At the rev-vdW-DF2//r2SCAN+rVV10 level, dimethylbis(methylcyclopentadienyl)hafnium adsorbed on a full inhibitor layer of aniline (bound by aniline → C6H6N* + ½ H2; 2.7 per nm²), less one molecule per cell, on clean W(110) surface (1.48 nm² cell) (remark: not checked against measurements) shows a molecular adsorption energy (negative if bound) of -1.01 eV.
According to optB88-vdW//r2SCAN+rVV10, bis(acetylacetonato)dioxomolybdenum adsorbed on clean TiN (100) facet (1.78 nm² cell) (remark: not checked against measurements; crowded by its periodic images; the adsorbed molecule has a nearly broken bond) has a molecular adsorption energy (negative if bound) of -5.05 eV.
At the optB88-vdW//r2SCAN+rVV10 level, trimethylgallium adsorbed on a full inhibitor layer of (dimethylamino)trimethylsilane (bound by SiMe3(NMe2) + H* → SiC3H9* + C2H7N; 2.5 per nm²), less one molecule per cell, on a-HfO2 with a surface OH coverage of 6.7 per nm² (1.19 nm² cell) (remark: not checked against measurements; one patch of a glass that a learned potential made) shows a molecular adsorption energy (negative if bound) of -1.12 eV.
According to rev-vdW-DF2//r2SCAN+rVV10, bis(tert-butylimido)bis(dimethylamido)molybdenum adsorbed on clean Co(0001) surface (1.47 nm² cell) (remark: this method missed its lab check on desorption) has a molecular adsorption energy (negative if bound) of -2.19 eV.